{"compound": "S3Se2TeZn6", "space_group": "P3m1", "method": "MACE-MPA-0 (machine-learned potential)", "K0 [GPa]": 57}